First-principles data

In-Ga-Zn oxide (amorphous, 1:3:6 metal atomic ratio), O atom (bonded to 1 In and 2 Ga; 3.75 Å from the defect) at interstitial H (charge +1; as a hydroxyl; nearest metals Zn at 2.4 Å, Zn at 2.4 Å, Zn at 2.6 Å, Ga at 2.8 Å and Zn at 2.8 Å)
functional: HSE06 on r²SCAN geometries
remark: such values missed their lab check; a learned potential made the glass; includes a lasting rearrangement of the glass
C_Q (e²qQ/h) of ¹⁷O: 5.22 MHz

In-Ga-Zn oxide (amorphous, 2:1:3 metal atomic ratio), O atom (bonded to 4 Zn at 1.93 to 2.04 Å), defect-free, quenched sample 7
functional: LAK on r²SCAN geometries
remark: such values missed their lab check; a learned potential made the glass
C_Q (e²qQ/h) of ¹⁷O: -2.43 MHz